r²SCAN predicts that monoclinic NaOH·3H₂O in Pc, #7 has a magnetization M of 0.0 Bohr magnetons per atom. r²SCAN+U predicts that triclinic Co₁₉O₂₀ in P-1, #2 has a magnetization M of 0.0 Bohr magnetons per atom. r²SCAN gives monoclinic FeOsO₄ in P2/c, #13 a magnetization M of 0.3 Bohr magnetons per atom. PBE+U gives monoclinic CrF₂ a magnetization M of 0.0 Bohr magnetons per atom. r²SCAN gives Cs2InGaF6 in Fm-3m a magnetization M of 0.0 Bohr magnetons per atom. GGA-PBE predicts that orthorhombic SrPdZn in Pnma, #62 has a magnetization M of 0.0 Bohr magnetons per atom. r²SCAN+U predicts that ZnCo(SeO3)2 in P21/c (remark: the magnetic order is undecided) has a magnetization M of 0.3 Bohr magnetons per atom. r²SCAN predicts that spinel Ni₂GeO₄ has a magnetization M of 0.0 Bohr magnetons per atom.